First-principles data

Q: What does r2SCAN+rVV10 give for Sn2P2S6 (tin hypothiodiphosphate) in R-3, no. 148?
A: The computed least direct gap is 1.94 eV and the computed band gap with spin-orbit coupling is 1.64 eV.